Computed values

| crystal | case | functional | shortest H-bond distance r(H···N), surface O-H donor [Å] | largest adsorption-induced change in C-N bond length [Å] |
|---|---|---|---|---|
| NMe3 adsorbed on α-quartz SiO2(0001) with 9.7 geminal silanols per nm² | coverage 0.70 per nm², intact | r2SCAN+rVV10 | 1.43 | 0.016 |